Compound & Space group & Functional & Result \\
\hline
GaN₅Sc₂Y₂ & R3̄m, rhombohedral & DFT (PBEsol) & shear modulus (Hill average) 99.31 GPa; Young's modulus (Hill average) 254.0 GPa; elastic constant C11 341.7 GPa; elastic constant C12 133.2 GPa; elastic constant C13 97.90 GPa \\
Au₂HgSeSiTe₃ & P1, triclinic & PET-OMAD-S (machine-learned potential) & shear modulus (Hill average) 7.15 GPa; Young's modulus (Hill average) 19.37 GPa; Poisson's ratio (Hill average) 0.355; longitudinal speed of sound in a polycrystal 2.024 km/s; transverse speed of sound in a polycrystal 0.959 km/s; elastic Debye temperature 104.6 K \\
Al₄HgSb₄Te & R3m, rhombohedral & PET-OMAD-S (machine-learned potential) & shear modulus (Hill average) 24.47 GPa; Young's modulus (Hill average) 63.03 GPa; elastic constant C11 86.52 GPa; elastic constant C12 32.08 GPa; elastic constant C13 28.50 GPa; elastic constant C33 95.22 GPa \\
Au₃Ta & P6̄m2, hexagonal & PET-OMat-S (machine-learned potential) & shear modulus (Hill average) 29.85 GPa; Young's modulus (Hill average) 83.90 GPa; elastic constant C11 174.1 GPa; elastic constant C12 136.8 GPa; elastic constant C13 119.6 GPa; elastic constant C33 237.9 GPa \\